## Ni(111) on MgWO4(−111) (wolframite structure)
r2SCAN+rVV10 results
interfacial separation: 1.60 angstrom

## Ta(110)–KCl(001) interface
r2SCAN+rVV10 results
interfacial separation: 2.94 angstrom

## Ni(001) on BaO(110) (rock salt structure)
r2SCAN+rVV10 results
interfacial separation: 1.77 angstrom

## Al3Sc(111) on SrF2(111) (fluorite structure)
r2SCAN+rVV10 results
interfacial separation: 2.05 angstrom

## Cd(0001)–β-silicon nitride-type Si3N4(10−10) interface
r2SCAN+rVV10 results
interfacial separation: 2.21 angstrom

## RuAl(110)–PdSi(011) interface
r2SCAN+rVV10 results
interfacial separation: 1.84 angstrom

## CoAl(110)–Sr-terminated SrHfO3(010) interface
r2SCAN+rVV10 results
interfacial separation: 2.68 angstrom

## Pd(111)–Pd2Si(11−21) interface
r2SCAN+rVV10 results
interfacial separation: 1.81 angstrom

## Ag(111)–ZnTiO3(0001) interface
r2SCAN+rVV10 results
interfacial separation: 2.15 angstrom

## Rh(001)–MoO2(100) interface
r2SCAN+rVV10 results
interfacial separation: 1.62 angstrom

## Ni(001) on LaPO4(001) (monazite structure)
r2SCAN+rVV10 results
interfacial separation: 1.85 angstrom

## Co(0001) on C(111) (diamond structure)
r2SCAN+rVV10 results
interfacial separation: 1.95 angstrom

## Sb(0001)–ZnWO4(010) interface
r2SCAN+rVV10 results
interfacial separation: 2.66 angstrom

## Bi(0001)–ZrSiO4(101) interface
r2SCAN+rVV10 results
interfacial separation: 2.65 angstrom

## Rh(111) on LiNbO3(11−20) (lithium niobate structure)
r2SCAN+rVV10 results
interfacial separation: 1.69 angstrom

## Cu(001) on BaO-ended BaSnO3(001) (cubic perovskite structure)
r2SCAN+rVV10 results
interfacial separation: 2.48 angstrom

## Pd(111)–ReO3(110) interface
r2SCAN+rVV10 results
interfacial separation: 1.68 angstrom

## CuZn(110)–LaAlO3(10−14) interface
r2SCAN+rVV10 results
interfacial separation: 2.27 angstrom

## Cu(111)–corundum-type Al2O3(0001) interface
r2SCAN+rVV10 results
interfacial separation: 2.07 angstrom

## La(001) on C(111) (diamond structure)
r2SCAN+rVV10 results
interfacial separation: 2.16 angstrom

## W(110) on CaWO4(112) (scheelite structure)
r2SCAN+rVV10 results
remark: the interface didn't stay intact
interfacial separation: 1.14 angstrom

## Pt(111)–BeO(10−10) interface
r2SCAN+rVV10 results
interfacial separation: 2.32 angstrom

## CuZn(110)–Y2SiO5(−111) interface
r2SCAN+rVV10 results
interfacial separation: 2.04 angstrom

## Cu(111)–CaF2(110) interface
r2SCAN+rVV10 results
interfacial separation: 2.52 angstrom